## sphalerite-type AlN with Ca and Sn occupying 25% and 25% of the cation sublattice, respectively, no applied stress, one SQS realization with cell contents Al24Ca12Sn12N48
r²SCAN+rVV10 results
effective coordination number of Al: 3.8
mean bond length of Al: 1.914 Å
effective coordination number of Sn: 3.9
mean bond length of Sn: 2.075 Å
effective coordination number of Ca: 3.9
mean bond length of Ca: 2.276 Å

## monoclinic HfO2 (P2_1/c, monoclinic), V_O–W_Hf pair, charge +1, spin 1/2, on the O site with 4 Hf at a mean 2.20 Å, about C1 symmetry, nucleus: Hf with 6 O at 2.03 to 2.25 Å, 3.38 Å from the atom with the most spin
DD-PBE0 on HSE06 geometries results
remark: hardly checked against measurements for such a metal; the isotropic part lacks core polarization
isotropic ¹⁷⁷Hf hyperfine coupling a: -8.32 MHz
axial ¹⁷⁷Hf hyperfine coupling b (A∥ = a + 2b): -1.23 MHz

## Ti(OiPr)4 adsorbed on bare Cu2O(111), adsorbed as the whole molecule, 0.81 per square nanometre
r²SCAN+rVV10 results
net Bader charge on the adsorbate: -0.05 e
vacuum level shift on adsorption: -0.90 eV

## the aqueous cleavage of the Si-N bond of Si(NH2)2(OH)-NHSiH3 (a cluster model of silicon nitride) by acid hydrolysis with H3O⁺, 4 further explicit waters, etchant at 1 mol/L, a second alternative to the lowest path found, associative path
LC-ωPBE-D3(BJ)/SMD//B3LYP-D4 results
remark: this method missed its lab check; ωB97M-V's Si-N barriers are far below those from measured etch rates
Gibbs energy barrier at 25 °C (largest rise from the reactants or any minimum reached first): 64.4 kJ/mol

## amorphous Ga-Zn oxide (Ga:Zn = 1:2), O atom (bonded to 1 Ga and 2 Zn; 3.50 Å from the defect) at interstitial H (charge -1; as H on metal; nearest metals Ga at 1.6 Å, Ga at 2.4 Å, Zn at 3.0 Å, Zn at 3.2 Å and Zn at 3.3 Å)
r2SCAN results
remark: such values missed their lab check; a learned potential made the glass; usually not the lowest form at this charge; includes a lasting rearrangement of the glass; the sign means little, as η is near 1
quadrupole coupling C_Q of ¹⁷O: -4.19 MHz
field-gradient asymmetry η: 0.97

## solid Hf2(C8H14NO2)2(OiPr)6 (C8H14NO2 has SMILES COCCN=C(C)C=C(C)[O-]), P-1 molecular crystal, 1 f.u. per primitive unit cell, hypothetical packing using the Zr analogue as template
rev-vdW-DF2 results
remark: this method missed its lab check on differences between like compounds; melting and decomposition are ignored; this method overstates metal-organics' vapor pressures, on average over tenfold; this functional's sublimation energies depend on the pseudopotentials
log10 of the vapor pressure in Pa (25 °C): -7.9
log10 of the vapor pressure in Pa (125 °C): -0.6
log10 of the vapor pressure in Pa (175 °C): 1.8
log10 of the vapor pressure in Pa (225 °C): 3.7
sublimation temperature at a vapor pressure of 1 Torr: 455 K

## *NH2 → *NH + *H on Mo5Si3(110) (Si-terminated)
RPBE//rev-vdW-DF2 results
activation barrier from the adsorbed reactant: 1.48 eV

## GaAs (gallium arsenide) (F-43m, cubic), As on Ga's site at the perfect screw dislocation, Burgers vector 1/2⟨110⟩, line along ⟨110⟩, core structure: glide set, reconstructed with a double period, one defect per 16.0 Å of line
dielectric-dependent r²SCAN hybrid on r²SCAN geometries results
remark: the same calculation in r2SCAN missed its lab check in Si
binding energy to the dislocation (positive if they attract, Fermi level at mid-gap, charge 0 at the core and +1 in the bulk): 1.35 eV

## hexagonal SiC (4H, P6₃mc) containing 7.6×10²⁰ V atoms/cm³ in place of 1.56% of the Si atoms, neutral dopants periodically arranged on quasi-cubic sites (4 C neighbors, Cs symmetry), undoped lattice constants from r2SCAN, SOC omitted
TASK on r²SCAN geometries results
remark: not checked against measurements; another form is close in energy, and other methods may prefer it
magnetic moment per dopant: 1 μB
magnetic moment on V: 1.11 μB
magnetic moment on V's neighbors: -0.16 μB

## interface model of monoclinic HfO2(001) on a-SiO2, Hf atom (bonded to 6 O at 2.04 to 2.37 Å; 2.1 Å from the defect's centre; 1.5 Å into the monoclinic HfO2 from the interface) at an O vacancy (charge -2; 3.4 Å into the monoclinic HfO2 from the interface) in a stack
HSE06 ΔSCF results
remark: atoms' shifts narrowly missed their lab check; one small model of the interface; the frozen core made Hf's shifts 21% too large in test molecules
core-level Hf 4f binding-energy shift (relative to the same atom without the defect): -2.09 eV

## α-cristobalite SiO2(101) with 4.9 single Si-OH groups per nm², reaction O-SiMe(OMe)2* + O3 → O-Si(OMe)2(OOOMe)* (oxidant's insertion; following O-H* + SiMe(OMe)3 → O-SiMe(OMe)2* + MeOH; the grafted Si is bonded to one O of the surface), 1.63 nm² supercell
r²SCAN+rVV10 results
zero-point correction to the adsorption energy before reaction: 0.03 eV

## zinc-blende BP (F-43m, cubic), Cr_i, best-case growth conditions for incorporation, μ_Cr = -0.51 eV with the elemental standard state as zero
r²SCAN with HSE06 band edges results
remark: a lower state may be missing; not checked against measurements
formation energy with Fermi level at valence band top (charge +1): 3.86 eV
formation energy with Fermi level at valence band top (charge 0): 4.62 eV
formation energy with Fermi level at valence band top (charge -1): 6.59 eV
formation energy with Fermi level at valence band top (charge -2): 9.23 eV
formation energy with Fermi level in mid gap: 4.62 eV

## an O vacancy with 2 N in place of 2 O beside it near the interface of amorphous SiO2 on amorphous InGaZnO4, 0.8 Å into the amorphous InGaZnO4 from interface 1
HSE06 results
remark: one site in one model; involves a charge at which two N have bonded as N2 or its anion
net spin moment (charge state +5): 1 μB
largest Hirshfeld spin of one atom, on Si (charge state +5): 0.65 μB

## amorphous In-Zn oxide (In:Zn = 1:3), O atom (bonded to 1 In and 3 Zn; 3.58 Å from the defect) at interstitial H (charge -1; as a hydroxyl; nearest metals Zn at 2.4 Å, Zn at 2.9 Å, In at 2.9 Å, Zn at 2.9 Å and In at 3.0 Å)
r2SCAN results
remark: not checked against measurements; a learned potential made the glass; it may ionize in a larger cell; metals trap two of the electrons, and in HSE06 such forms are almost never as stable as charge +1; includes a lasting rearrangement of the glass; without the cell's charged background, about 0.2 eV higher per unit of positive charge; with the core hole its sign may differ
initial-state O 1s binding-energy shift (relative to its element's mean in the defect-free film): -0.27 eV
initial-state O 1s binding-energy shift (relative to the same atom without the defect): 0.01 eV

## wurtzite GaN (P63mc), Sn on Ga's site next to a vacancy of N, charge +1, spin 1/2, about C1 symmetry, nucleus: Sn with 3 N at 2.10 to 2.13 Å, part of the defect, 3.04 Å from the atom with the most spin
DD-PBE0 on HSE06 geometries results
remark: the isotropic part lacks core polarization
isotropic ¹¹⁹Sn hyperfine coupling a: -1269 MHz
axial ¹¹⁹Sn hyperfine coupling b (A∥ = a + 2b): -114 MHz

## an extra Ni atom in silicon-rich hydrogenated amorphous silicon nitride (SiN:H) with 13% H, charge +2, Fermi level at mid-gap, mean over cells' lowest sites
PBEsol on r²SCAN geometries results
remark: not checked against measurements; the glass is a bond-switching model; the glass settled further in some cells
solution energy (against bulk Ni): 2.68 eV
solution energy (against a free Ni atom): -2.78 eV

## 4H-SiC (P63mc), Mg on Si's site next to interstitial F, 4H polytype, charge -1, C1 but nearly Cs symmetry, local vibrational mode: the 6th highest of 6 found about its light atoms, in a phonon gap
r2SCAN results
remark: its lab check passed, but had no case like this; the structure changed as it relaxed; further local modes may be missing
harmonic wavenumber: 651 cm-1
harmonic wavenumber (²⁶Mg in place of ²⁴Mg at the defect's Mg): 645 cm-1
harmonic wavenumber (¹³C in place of ¹²C at a C 1.43 Å from the defect's F): 645 cm-1

## ZnInGaO4 (R3m), Ta on Ga's site, ordered model, charge +2
r²SCAN + T-matrix results
remark: not checked against measurements; the defect's scattering is probably a little low; a charged defect's resonance can depend on the cell's size; the real, disordered material conducts heat much less well
lowest resonant phonon-scattering frequency (sharp or broad, from the scattering phase shifts): 3.0 THz

## thermal ALD of iridium from (1,3-butadiene)(cyclopentadienyl)iridium and H2 on Ir(211), doses: 10 Pa for 2 s then 100 Pa for 10 s, with 5 s purges
a mean-field microkinetic model on optB88-vdW//rev-vdW-DF2 (worse than guessing on published processes) results
remark: this model missed its lab check; every site acts as a step edge in the model; the precursor already loosens a ligand as it lands; the model has no sink for the precursor's carbon, so any that stays limits growth; self-limited growth; not yet steady
net Ir growth per cycle (200 °C): 1.5 atoms/nm²

## rutile SnO2 (P4_2/mnm, tetragonal), Mg_Sn, q = -1, 1 unpaired spin, defect density 1e20 cm⁻³, without phonon-carrier scattering
r²SCAN + T-matrix and Boltzmann transport results
remark: this method missed its lab check on dopants that give free carriers; leaves out scattering by the defect's spin or reorientation; the change in the bonds probably reaches beyond the atoms calculated; sensitive to a small gap between the defect's levels
mean phonon-defect scattering rate from the mass change alone (1.5 THz): 0.45 ns⁻¹
mean phonon-defect scattering rate from the mass change alone (2 THz): 1.4 ns⁻¹
mean phonon-defect scattering rate from the mass change alone (3 THz): 7.8 ns⁻¹
mean phonon-defect scattering rate from the mass change alone (4 THz): 28 ns⁻¹
mean phonon-defect scattering rate from the mass change alone (6 THz): 60 ns⁻¹
mean phonon-defect scattering rate from the mass change alone (8 THz): 39 ns⁻¹

## Mo_i in amorphous Y2O3, averaged over the lowest-energy site in each cell
r²SCAN+rVV10 on r²SCAN geometries results
remark: not checked against measurements; a learned potential made the glass; an electronic state is unsure
transition level above valence band (+3/+2): 2.79 eV
transition level above valence band (+2/+1): 2.94 eV

## N at the fcc Cu Σ19(331)[1-10] symmetric tilt grain boundary, one impurity atom per 1.11 nm²
RPBE results
remark: the same calculation in r2SCAN missed its lab check
segregation energy from an interstitial site in bulk Cu (negative if bound) (most stable site): -0.48 eV

## the gas-phase dissociative ionization e⁻ + Sn(nBu)Cl2 → Sn(nBu)Cl + Cl⁺ + 2 e⁻
CCSD(T)//ωB97X-D3(BJ) results
remark: not checked against measurements
thermochemical threshold energy at 0 K: 15.39 eV

## the reaction Al(C2H5)2(EtCp)* → Al(C2H5)(EtCp)* + C2H5* on Al/Ir-terminated IrAl(110)
harmonic transition-state theory on RPBE//rev-vdW-DF2 results
remark: an adsorbate's ring lies on the surface, and has nearly left its metal
log10 of the forward rate constant in s⁻¹ (200 °C): 9.0
log10 of the forward rate constant in s⁻¹ (300 °C): 9.8
log10 of the forward rate constant in s⁻¹ (400 °C): 10.4
log10 of the backward rate constant in s⁻¹ (300 °C, per site at unit coverages): 4.8